DFT results

compound, space group, functional, bulk modulus [GPa]
CsScO₂, P6₃/mmc, r²SCAN+rVV10, 107